Hf3ZrRu4 (space group Pmmm), neutral Zr-on-Ru antisite (next to 4 Hf and 4 Zr), 32-atom cell, from the pure elements / PET-OMat-S (machine-learned potential) / E_form: 2.77 eV
CaLa3Te4 (space group P63/mmc), neutral La-on-Ca antisite, 64-atom cell, from the pure elements / MACE-MPA-0 (machine-learned potential) / E_form: -0.10 eV
CSi6 (space group R3m, no. 160), neutral vacancy on the Si sublattice (VSi) (site 10 of 12), 42-atom supercell, Si-rich conditions / HSE06 (remark: doubtful: it includes the strain energy of another functional's geometry) / E_form: 3.28 eV
intermetallic Ag2Cu (space group P4/mmm, no. 123), neutral Ag-on-Cu antisite (AgCu), 24-atom supercell, Ag-rich conditions / r2SCAN / E_form: 0.22 eV
rubidium potassium silver antimonide RbK2Ag3Sb2 (space group R-3m, no. 166), neutral vacancy on the Rb sublattice (VRb), 32-atom supercell, elemental reference states / mBEEF (remark: doubtful: it includes the strain energy of another functional's geometry) / E_form: 2.06 eV
TiAl7 (space group Fm-3m), neutral O interstitial, 32-atom cell, Al-rich / PBEsol / E_form: -3.57 eV
Y2Pd4CuGa3 (space group P-4m2), neutral Cu-on-Ga antisite (5-fold site), 40-atom cell, from the pure elements / HSE06 (remark: doubtful: it includes the strain energy of another functional's geometry) / E_form: 1.25 eV
Hf3Pt2NiAl3 (space group P31m), neutral Pt-on-Hf antisite, 27-atom cell, from the pure elements / AM05 (remark: doubtful: it includes the strain energy of another functional's geometry) / E_form: 1.20 eV
barium titanium lead oxide Ba3Ti2PbO9 (space group Amm2, no. 38), neutral vacancy on the Ti sublattice (VTi), 30-atom supercell, elemental reference states / PBEsol / E_form: 14.82 eV
yttrium platinum aluminum germanide Y2Pt4Al3Ge (space group P-4m2, no. 115), neutral Al-on-Pt antisite (AlPt) (site 2 of 3), 30-atom supercell, elemental reference states / PBEsol / E_form: 1.38 eV
Mg2S2Te3Zn3 (space group Cm, no. 8), neutral vacancy on the Te sublattice (VTe) (site 2 of 3), 30-atom supercell, elemental reference states / LDA (remark: doubtful: it includes the strain energy of another functional's geometry) / E_form: 2.58 eV
TaW4 (space group I4/m), neutral W-on-Ta antisite, 25-atom cell, Ta-rich / PBEsol / E_form: 0.41 eV
intermetallic SrMg2ScAu4 (space group R-3m, no. 166), neutral Au-on-Mg antisite (AuMg), 32-atom supercell, elemental reference states / SOGGA / E_form: 0.37 eV
intermetallic TiPt2Al (space group P4/mmm, no. 123), neutral Al-on-Ti antisite (AlTi), referenced to the elemental phases, 48 atoms per supercell, biaxial ε∥ = -1% in (001) / PBEsol / E_form: 0.53 eV
Zr2AuAl3 (space group R-3m), neutral Al-on-Au antisite, 48-atom cell, from the pure elements / PET-OMAD-S (machine-learned potential) / E_form: 0.63 eV
intermetallic HfPdNiAl (space group P-6m2, no. 187), neutral Ni-on-Pd antisite (NiPd), 32-atom supercell, elemental reference states / PET-OMat-S (machine-learned potential) / E_form: 0.37 eV